Simulation summary

the exchange reaction WF6(g) + Si2H6(g) → WHF5(g) + SiH3SiH2F(g) was studied in ωB97M-V//ωB97X-D3(BJ) (remark: not checked against measurements), where its enthalpy change from reactants to products at 298 K equals 52.5 kJ/mol, its reaction Gibbs free energy (T = 100 °C, p = 1 bar) equals 33.0 kJ/mol, its reaction Gibbs free energy (T = 200 °C, p = 1 bar) equals 28.5 kJ/mol, its reaction Gibbs free energy (T = 300 °C, p = 1 bar) equals 24.2 kJ/mol and its reaction Gibbs free energy (T = 400 °C, p = 1 bar) equals 19.9 kJ/mol. Within ωB97M-V//ωB97X-D3(BJ), the gas-phase abstraction Cu(dmap)2 + H → Cu(CH3N(CH3)CHCH(CH3)O)(dmap) + H2 (dmap: 1-dimethylamino-2-propoxide) (remark: this method missed its lab check on transition metals' reaction enthalpies) is found to have an enthalpy change from reactants to products at 298 K of -71.5 kJ/mol, a reaction Gibbs free energy (T = 100 °C, p = 1 bar) of -82.3 kJ/mol, a reaction Gibbs free energy (T = 200 °C, p = 1 bar) of -84.8 kJ/mol, a reaction Gibbs free energy (T = 300 °C, p = 1 bar) of -87.4 kJ/mol and a reaction Gibbs free energy (T = 400 °C, p = 1 bar) of -89.9 kJ/mol. Within ωB97M(2)//PBE0-D3(BJ), the gas-phase reaction Sc(N(CH3)2)3 → Sc(N(CH3)2)2(CH3N) + CH3 (remark: not checked against measurements) is found to have a molar enthalpy of reaction at 298 K of 343.0 kJ/mol. the gas-phase reaction CH3CH2OH → C2H4 + H2O was studied in r2SCAN+rVV10//PBE0-D3(BJ) (remark: not checked against measurements), where its molar enthalpy of reaction at 298 K equals 61.4 kJ/mol. Within rev-vdW-DF2//PBE0-D3(BJ), the gas-phase reaction (CH3)3CNH2 → CH3C(CH2)CH3 + NH3 (remark: not checked against measurements) is found to have a molar enthalpy of reaction at 298 K of 56.5 kJ/mol. Within ωB97M(2)//PBE0-D3(BJ), the gas-phase reaction Rh(MeCp)(C2H4)2 + NH3 → Rh(NH2)(C2H4)2 + MeCpH (remark: not checked against measurements) is found to have a reaction enthalpy change, ΔH_rxn (298 K) of 236.9 kJ/mol. Within PBE0-D3(BJ), the gas-phase reaction VEt4 → VHEt3 + C2H4 (remark: not checked against measurements) is found to have a reaction enthalpy change, ΔH_rxn (298 K) of 148.1 kJ/mol and an entropy change of the reaction at 298 K and 1 bar of 162 J/(mol K). Within r2SCAN-D4//ωB97X-D3(BJ), the gas-phase metathesis TiI4 + Al(N(CH3)2)3 → Ti(N(CH3)2)I3 + Al(N(CH3)2)2I (remark: not checked against measurements) is found to have an enthalpy change from reactants to products at 298 K of -44.1 kJ/mol. the gas-phase reaction ZrCl4 + HF → ZrFCl3 + HCl was studied in ωB97M(2)//PBE0-D3(BJ) (remark: not checked against measurements), where its reaction enthalpy change, ΔH_rxn (298 K) equals -23.4 kJ/mol. Within ωB97M-V//ωB97X-D3(BJ), the gas-phase oxidative addition WCp2 + CH3OH → WH(CH3O)Cp2 (remark: this method missed its lab check on transition metals' reaction enthalpies; strong spin-orbit coupling is left out) is found to have an enthalpy change from reactants to products at 298 K of -148.9 kJ/mol, a reaction Gibbs free energy (T = 100 °C, p = 1 bar) of -75.5 kJ/mol, a reaction Gibbs free energy (T = 200 °C, p = 1 bar) of -56.0 kJ/mol, a reaction Gibbs free energy (T = 300 °C, p = 1 bar) of -36.8 kJ/mol and a reaction Gibbs free energy (T = 400 °C, p = 1 bar) of -17.7 kJ/mol. the gas-phase reaction WO2Br2 → WOBr2 + O was studied in optB88-vdW//PBE0-D3(BJ) (remark: not checked against measurements; a ground state's spin is unsure), where its molar enthalpy of reaction at 298 K equals 730.7 kJ/mol. Within PW6B95-D3(BJ)//ωB97X-D3(BJ), the gas-phase reaction Ru(C2H5)Cp(CO)2 + SiH(OSiH3)3 → Ru(Si(OSiH3)3)Cp(CO)2 + C2H6 (second reactant: a molecular model of a hydride; surface modeled: silica) (remark: not checked against measurements) is found to have an enthalpy change from reactants to products at 298 K of -144.6 kJ/mol. the reaction of AlF3 with H2O2 to form Al(OOH)F2 and HF in the gas phase was studied in ωB97M-V//ωB97X-D3(BJ), where its enthalpy change from reactants to products at 298 K equals 25.2 kJ/mol, its reaction Gibbs free energy (T = 100 °C, p = 1 bar) equals 29.8 kJ/mol, its reaction Gibbs free energy (T = 200 °C, p = 1 bar) equals 30.8 kJ/mol, its reaction Gibbs free energy (T = 300 °C, p = 1 bar) equals 31.6 kJ/mol and its reaction Gibbs free energy (T = 400 °C, p = 1 bar) equals 32.3 kJ/mol. the gas-phase reaction Li(dmap) + H2O → Li(OH) + Hdmap (dmap: 1-dimethylamino-2-propoxo) was studied in ωB97M-V//PBE0-D3(BJ) (remark: not checked against measurements), where its reaction enthalpy change, ΔH_rxn (298 K) equals 42.1 kJ/mol, its reaction Gibbs energy, ΔrG, at T = 298 K and p = 1 bar equals 38 kJ/mol, its reaction Gibbs energy, ΔrG, at T = 500 K and p = 1 bar equals 36 kJ/mol and its reaction Gibbs energy, ΔrG, at T = 700 K and p = 1 bar equals 34 kJ/mol. Within CCSD(T)//PBE0-D3(BJ), the gas-phase reaction P(OiPr)3 + NH3 → P(NH2)(OiPr)2 + iPrOH (remark: not checked against measurements) is found to have a reaction enthalpy change, ΔH_rxn (298 K) of 45.4 kJ/mol. Within PW6B95-D3(BJ)//ωB97X-D3(BJ), the homogeneous gas reaction ZnCl2 + SiH3 → ZnCl + SiH3Cl (abstraction route) is found to have an enthalpy change from reactants to products at 298 K of -33.6 kJ/mol.